Calculated properties

Ag (Fm-3m), free-standing 0.71 nm thick (111) film, 3 atomic layers, with 6.9 N atoms/nm² adsorbed in an ordered layer on the top face, 300 K, current along [10-1]
functional: RPBE on rescaled r²SCAN geometries
remark: not checked against measurements
ballistic conductance per unit width G/W: 3.36 G₀/nm
specific ballistic conductance G$_{b}$/A: 0.357 ×10¹⁵ S/m²
Sharvin conductance per unit area relative to the bulk value: 0.412
(σ/τ)/(σ/τ)_bulk at equal constant τ: 0.233
G$_{bal}$/G$_{bal}$,clean along the same crystal direction: 0.395

HfSi2 (Cmcm), free-standing 0.73 nm thick (001) film, 4 atomic layers, 300 K, current along [1-10]
functional: r²SCAN
remark: not checked against measurements
conductance per unit width in the ballistic limit (Fermi energy shifted by -0.2 eV): 4.79 G₀/nm
conductance per unit width in the ballistic limit (Fermi energy shifted by -0.1 eV): 5.05 G₀/nm
conductance per unit width in the ballistic limit (Fermi energy shifted by +0.1 eV): 4.30 G₀/nm
conductance per unit width in the ballistic limit (Fermi energy shifted by +0.2 eV): 3.97 G₀/nm

WC (P$\bar{6}$m2), free-standing (0001) slab, 0.71 nm thick,, thickness 5 atomic layers, two W-terminated surfaces, plus an ordered top-side F adlayer, areal density 6.8 at./nm², T = 300 K, I ∥ [11$\bar{2}$0]
functional: r²SCAN
remark: not checked against measurements
ballistic conductance per unit width G/W: 4.82 G₀/nm
specific ballistic conductance G$_{b}$/A: 0.526 ×10¹⁵ S/m²
Sharvin conductance per unit area relative to the bulk value: 1.99
(σ/τ)/(σ/τ)_bulk at equal constant τ: 1.36
G$_{bal}$/G$_{bal}$,clean along the same crystal direction: 1.02

TaAs (I41md), free-standing 1.17 nm thick (001) film, 8 atomic layers, unlike faces with the top one Ta-terminated, with 8.4 H atoms/nm² adsorbed in an ordered layer on the top face, 300 K, current along the less conductive in-plane <100> axis
functional: RPBE on rescaled r²SCAN geometries
remark: not checked against measurements
ballistic conductance per unit width G/W: 4.30 G₀/nm
specific ballistic conductance G$_{b}$/A: 0.282 ×10¹⁵ S/m²
Sharvin conductance per unit area relative to the bulk value: 6.96
(σ/τ)/(σ/τ)_bulk at equal constant τ: 3.84

Pt$_{2}$Si (I4/mmm), free-standing (101) slab, 0.33 nm thick,, 3 atomic layers thick, terminated on each side by Pt 0.82 Å above the next Si plane before relaxation, current in the [1$\bar{1}$$\bar{1}$] direction at 300 K
functional: r²SCAN
remark: not checked against measurements
conductance per unit width in the ballistic limit (Fermi energy shifted by -0.2 eV): 4.46 G₀/nm
conductance per unit width in the ballistic limit (Fermi energy shifted by -0.1 eV): 4.21 G₀/nm
conductance per unit width in the ballistic limit (Fermi energy shifted by +0.1 eV): 3.00 G₀/nm
conductance per unit width in the ballistic limit (Fermi energy shifted by +0.2 eV): 2.43 G₀/nm

HfN (Fm-3m), free-standing 1.69 nm thick (111) film, 13 atomic layers, both faces Hf-terminated, 300 K, current along [1-21]
functional: PBEsol + non-self-consistent spin-orbit coupling on rescaled r²SCAN geometries
remark: not checked against measurements; functionals differ widely on its moments
ballistic conductance per unit width G/W: 17.0 G₀/nm
specific ballistic conductance G$_{b}$/A: 0.784 ×10¹⁵ S/m²
Sharvin conductance per unit area relative to the bulk value: 0.679
(σ/τ)/(σ/τ)_bulk at equal constant τ: 0.307

TaC (Fm$\bar{3}$m), free-standing (100) slab, 1.79 nm thick,, number of atomic layers: 8, T: 300 K, transport axis: [001]
functional: PBEsol + non-self-consistent spin-orbit coupling on rescaled r²SCAN geometries
remark: not checked against measurements
conductance per unit width in the ballistic limit (Fermi energy shifted by -0.2 eV): 19.9 G₀/nm
conductance per unit width in the ballistic limit (Fermi energy shifted by -0.1 eV): 20.5 G₀/nm
conductance per unit width in the ballistic limit (Fermi energy shifted by +0.1 eV): 21.8 G₀/nm
conductance per unit width in the ballistic limit (Fermi energy shifted by +0.2 eV): 22.7 G₀/nm

Ni$_{2}$Al$_{3}$ (P$\bar{3}$m1), free-standing (11$\bar{2}$0) slab, 1 nm thick,, number of atomic layers: 5, T: 300 K, transport axis: [0001]
functional: PBEsol on rescaled r²SCAN geometries
remark: not checked against measurements
ballistic conductance per unit width G/W: 7.42 G₀/nm
specific ballistic conductance G$_{b}$/A: 0.575 ×10¹⁵ S/m²
Sharvin conductance per unit area relative to the bulk value: 1.24
(σ/τ)/(σ/τ)_bulk at equal constant τ: 0.962

Os2Al3 (I4/mmm), free-standing 0.22 nm thick (110) film, 1 atomic layer, 300 K, current along [1-10]
functional: PBEsol on rescaled r²SCAN geometries
remark: not checked against measurements
ballistic conductance per unit width G/W: 3.26 G₀/nm
specific ballistic conductance G$_{b}$/A: 1.15 ×10¹⁵ S/m²
Sharvin conductance per unit area relative to the bulk value: 1.99
(σ/τ)/(σ/τ)_bulk at equal constant τ: 2.07
G↑/(G↑ + G↓) in the ballistic limit (↑ = majority spin): 44 %

ZrSi$_{2}$ (Cmcm), free-standing (010) slab, 4.71 nm thick,, 31 atomic layers thick, terminated on each side by Si 2.14 Å above the next Zr plane before relaxation, current in the [001] direction at 300 K
functional: RPBE on rescaled r²SCAN geometries
remark: not checked against measurements
ballistic conductance per unit width G/W: 23.0 G₀/nm
specific ballistic conductance G$_{b}$/A: 0.376 ×10¹⁵ S/m²
Sharvin conductance per unit area relative to the bulk value: 0.987
(σ/τ)/(σ/τ)_bulk at equal constant τ: 0.880

Al$_{2}$Sc (Fd$\bar{3}$m), free-standing (100) slab, 0.69 nm thick,, Al-terminated 7-layer film (both faces), at 300 K, current along the more conducting of the in-plane <110> axes
functional: RPBE on rescaled r²SCAN geometries
remark: not checked against measurements; the relaxation wasn't fully converged; functionals differ widely on its moments
conductance per unit width in the ballistic limit (Fermi energy shifted by -0.2 eV): 4.10 G₀/nm
conductance per unit width in the ballistic limit (Fermi energy shifted by -0.1 eV): 3.79 G₀/nm
conductance per unit width in the ballistic limit (Fermi energy shifted by +0.1 eV): 3.23 G₀/nm
conductance per unit width in the ballistic limit (Fermi energy shifted by +0.2 eV): 3.00 G₀/nm

Al$_{3}$Hf (I4/mmm), free-standing (112) slab, 0.47 nm thick,, D0₂₂ structure, 2 atomic layers, 300 K, current along [1$\bar{1}$0]
functional: RPBE on rescaled r²SCAN geometries
remark: not checked against measurements
ballistic conductance per unit width G/W: 2.26 G₀/nm
specific ballistic conductance G$_{b}$/A: 0.369 ×10¹⁵ S/m²
Sharvin conductance per unit area relative to the bulk value: 0.811
(σ/τ)/(σ/τ)_bulk at equal constant τ: 0.581

AuAl$_{2}$ (Fm$\bar{3}$m), free-standing (110) slab, 1.49 nm thick,, number of atomic layers: 7, T: 300 K, transport axis: [1$\bar{1}$0]
functional: RPBE on rescaled r²SCAN geometries
remark: not checked against measurements
conductance per unit width in the ballistic limit (Fermi energy shifted by -0.2 eV): 12.8 G₀/nm
conductance per unit width in the ballistic limit (Fermi energy shifted by -0.1 eV): 12.9 G₀/nm
conductance per unit width in the ballistic limit (Fermi energy shifted by +0.1 eV): 13.0 G₀/nm
conductance per unit width in the ballistic limit (Fermi energy shifted by +0.2 eV): 12.0 G₀/nm

TaP (I4$_{1}$md), free-standing (001) slab, 1.14 nm thick,, non-symmetric slab, 8 layers of atoms, tantalum-terminated upper face decorated with ordered chlorine adatoms (9 nm⁻²), at 300 K, current parallel to the less resistive <100> axis in the film plane
functional: PBEsol + non-self-consistent spin-orbit coupling on rescaled r²SCAN geometries
remark: not checked against measurements
conductance per unit width in the ballistic limit (Fermi energy shifted by -0.2 eV): 8.47 G₀/nm
conductance per unit width in the ballistic limit (Fermi energy shifted by -0.1 eV): 7.97 G₀/nm
conductance per unit width in the ballistic limit (Fermi energy shifted by +0.1 eV): 5.90 G₀/nm
conductance per unit width in the ballistic limit (Fermi energy shifted by +0.2 eV): 4.41 G₀/nm

Nb (Im$\bar{3}$m), free-standing (110) slab, 0.7 nm thick,, thickness: 3 atomic layers, top-side adsorbate: ordered N at 6.4 atoms/nm², temperature: 300 K, transport direction: [001]
functional: RPBE on rescaled r²SCAN geometries
remark: not checked against measurements
conductance per unit width in the ballistic limit (Fermi energy shifted by -0.2 eV): 10.5 G₀/nm
conductance per unit width in the ballistic limit (Fermi energy shifted by -0.1 eV): 10.7 G₀/nm
conductance per unit width in the ballistic limit (Fermi energy shifted by +0.1 eV): 10.1 G₀/nm
conductance per unit width in the ballistic limit (Fermi energy shifted by +0.2 eV): 10.8 G₀/nm

Ti (P63/mmc), free-standing 0.46 nm thick (0001) film, 2 atomic layers, 300 K, current along [11-20]
functional: RPBE on rescaled r²SCAN geometries
remark: not checked against measurements
conductance per unit width in the ballistic limit (Fermi energy shifted by -0.2 eV): 4.76 G₀/nm
conductance per unit width in the ballistic limit (Fermi energy shifted by -0.1 eV): 4.28 G₀/nm
conductance per unit width in the ballistic limit (Fermi energy shifted by +0.1 eV): 3.51 G₀/nm
conductance per unit width in the ballistic limit (Fermi energy shifted by +0.2 eV): 4.94 G₀/nm

OsSi (Pm-3m), free-standing 1.1 nm thick (111) film, 13 atomic layers, both faces Si-terminated, 300 K, current along [10-1]
functional: PBEsol on rescaled r²SCAN geometries
remark: not checked against measurements
ballistic conductance per unit width G/W: 8.74 G₀/nm
specific ballistic conductance G$_{b}$/A: 0.614 ×10¹⁵ S/m²
Sharvin conductance per unit area relative to the bulk value: 1.31
(σ/τ)/(σ/τ)_bulk at equal constant τ: 0.913

NiSi$_{2}$ (Fm$\bar{3}$m), free-standing (111) slab, 1.24 nm thick,, atomic layers: 12, termination: Si on Ni (both surfaces), as-cut outer layer spacing: 0.78 Å, adsorbate: N (ordered, top surface), coverage: 8 atoms/nm², temperature: 300 K, current direction: [10$\bar{1}$]
functional: RPBE on rescaled r²SCAN geometries
remark: not checked against measurements
ballistic conductance per unit width G/W: 5.92 G₀/nm
specific ballistic conductance G$_{b}$/A: 0.362 ×10¹⁵ S/m²
Sharvin conductance per unit area relative to the bulk value: 0.609
(σ/τ)/(σ/τ)_bulk at equal constant τ: 0.398
G$_{bal}$/G$_{bal}$,clean along the same crystal direction: 0.643

MoP (P$\bar{6}$m2), free-standing (0001) slab, 3.02 nm thick,, thickness 19 atomic layers, two Mo-terminated surfaces, plus an ordered top-side H adlayer, areal density 5.5 at./nm², T = 300 K, I ∥ [11$\bar{2}$0]
functional: PBEsol + non-self-consistent spin-orbit coupling on rescaled r²SCAN geometries
remark: not checked against measurements
conductance per unit width in the ballistic limit (Fermi energy shifted by -0.2 eV): 20.5 G₀/nm
conductance per unit width in the ballistic limit (Fermi energy shifted by -0.1 eV): 21.1 G₀/nm
conductance per unit width in the ballistic limit (Fermi energy shifted by +0.1 eV): 20.0 G₀/nm
conductance per unit width in the ballistic limit (Fermi energy shifted by +0.2 eV): 19.0 G₀/nm

Re (P6$_{3}$/mmc), free-standing (10$\bar{1}$1) slab, 0.42 nm thick,, 4 atomic layers thick, both Re surface layers 0.35 Å above the subsurface layer as cut, current in the [1$\bar{2}$10] direction at 300 K
functional: r²SCAN
remark: not checked against measurements
conductance per unit width in the ballistic limit (Fermi energy shifted by -0.2 eV): 10.5 G₀/nm
conductance per unit width in the ballistic limit (Fermi energy shifted by -0.1 eV): 8.96 G₀/nm
conductance per unit width in the ballistic limit (Fermi energy shifted by +0.1 eV): 6.88 G₀/nm
conductance per unit width in the ballistic limit (Fermi energy shifted by +0.2 eV): 9.23 G₀/nm